Q: What does Meep, on r2SCAN give for titanium aluminum boride (TiAl3B8) (#191)?
A: The image contrast of the mask's dense lines is 98.2 % and the two-pitch best-focus delta of the mask is 6.5 nm.

Q: What does HSE give for MgTi2O5 (C2/c)?
A: The computed Eg^dir is 4.50 eV.
Experimentally, MgTi2O5 (Cmcm) has a band gap of 3.6 eV (298 K).